Simulation summary

[HSE06-D3(BJ)//r2SCAN+rVV10] amorphous TiO2 surface bearing 4.1 OH groups per nm², reaction O-H* + Mo(cht)(CO)3 → O-Mo(CO)3(cht·H)* (Mo(cht)(CO)3 = tricarbonyl(cycloheptatriene)molybdenum), 1.46 nm² supercell (remark: r2SCAN+rVV10 missed its lab check on barriers; one patch of a glass that a learned potential made): activation energy from the adsorbed state = 0.98 eV, ETS relative to the separated reactants = -0.27 eV
[ωB97X-D3(BJ)] the transition state of the gas-phase ligand exchange TiCl4 + Al(CH3)3 → Ti(CH3)Cl3 + Al(CH3)2Cl, singlet path, step 2 of 2: distance between the Ti and Cl atoms whose bond is broken in the reaction = 2.65 Å, Ti-Cl Mayer bond order (bond broken by the reaction) = 0.43, distance between the Al and C atoms whose bond is broken in the reaction = 2.48 Å, Al-C Mayer bond order (bond broken by the reaction) = 0.22, Ti-C bond distance (bond that forms during the reaction) = 2.11 Å, Mayer bond order (MBO) of the Ti–C bond created during the reaction = 1.02
[ωB97X-D3(BJ)] gaseous SbCl2Br⁻, doublet, anion of: bromodichloroantimony: vibrational wavenumber in the harmonic approximation (mode 1 out of 6, lowest first) = 36 cm^-1, vibrational wavenumber in the harmonic approximation (mode 2 out of 6, lowest first) = 70 cm^-1, vibrational wavenumber in the harmonic approximation (mode 3 out of 6, lowest first) = 124 cm^-1, vibrational wavenumber in the harmonic approximation (mode 4 out of 6, lowest first) = 160 cm^-1, vibrational wavenumber in the harmonic approximation (mode 5 out of 6, lowest first) = 234 cm^-1, vibrational wavenumber in the harmonic approximation (mode 6 out of 6, lowest first) = 353 cm^-1
[r2SCAN ΔSCF on r2SCAN+rVV10 geometries] clean Ru(0001) surface, surface Ru atom (bonded to 9 Ru, and to C of the adsorbate; level with the adsorbate-free surface's top heavy atom; one of 6 alike) beside reacted InMe3 (split into CH3In (on Ru) and 2 × CH3 (on Ru)), adsorbed at a surface density of 0.99 × 10¹⁴ per cm² (remark: its lab check passed, but had no case like this; other products may be lower): Ru 3d5/2 core-level binding energy relative to EF (calibrated against one experimental peak) = 279.77 eV, binding energy offset of the ruthenium 3d5/2 photoemission peak from the substrate's own peak = -0.22 eV, Ru 3d5/2 core-level shift excluding final-state screening, relative to the same line of the substrate = -0.17 eV, final-state contribution to the Ru 3d5/2 core-level shift relative to the substrate peak = -0.05 eV
[HSE06 ΔSCF on r2SCAN+rVV10 geometries] surface-hydroxylated m-HfO2(-111) (2.3 OH_t and 2.3 OH_br per nm²), C atom (bonded to 3 H and C; one of 3 alike) of intact adsorbed GaEt3, adsorbed at a surface density of 0.76 × 10¹⁴ per cm² (remark: not checked against measurements): C 1s core-level shift with respect to C bound to 3 H and one C in gas-phase triethylgallium = -0.88 eV
[r²SCAN] silicon carbide (SiC) (P63mc), 4H structure, (0001) plane under equal biaxial tensile strain, unconstrained out of plane: dilatation (V − V0)/V0 at ε_biaxial = 0.8% = 1.5 %, dilatation (V − V0)/V0 at ε_biaxial = 2% = 3.7 %, dilatation (V − V0)/V0 at ε_biaxial = 4% = 7.5 %, dilatation (V − V0)/V0 at ε_biaxial = 6% = 11.4 %, dilatation (V − V0)/V0 at ε_biaxial = 8% = 15.3 %, dilatation (V − V0)/V0 at ε_biaxial = 10% = 19.4 %
[ωB97M-V//ωB97X-D3(BJ)] gas-phase reaction Si(CH3)3(NHSi(CH3)3) + B(OH)(OSiH3)2 → Si(CH3)3(OB(OSiH3)2) + Si(CH3)3(NH2), second reactant: a molecular model of boron's hydroxyl; surface modeled: silica (remark: not checked against measurements): activation enthalpy at 298 K relative to the separated reactants on the singlet surface = 69.5 kJ mol⁻¹
[scalar-relativistic PBE0] Li–Tc pair (neutral atoms, isolated), lowest-lying state found, measured from the free-atom dissociation limit (remark: not checked against measurements): interaction energy ΔE_int at 0.8 Å = 63.15 eV, interaction energy ΔE_int at 0.9 Å = 39.12 eV, interaction energy ΔE_int at 1 Å = 24.18 eV, interaction energy ΔE_int at 1.1 Å = 15.01 eV, interaction energy ΔE_int at 1.2 Å = 9.484 eV, interaction energy ΔE_int at 1.3 Å = 6.198 eV